Calculated properties

crystal & case & functional & remark & defect level (0/-1) above E$_V$ of 4H-SiC [eV] \\
\hline
C dangling bond with three Si neighbors and an added F atom near the polar 4H-SiC/SiO$_2$ interface in model 3 & 0.9 Å into the 4H-SiC from interface 2, the C face, (000-1), of 4H-SiC against SiO2 & HSE06 & one site in one model; one charge is only metastable; a lower structure may be missing; a nearby site is lower; a lower state of another sort isn't counted; this method missed its lab check & 3.47 \\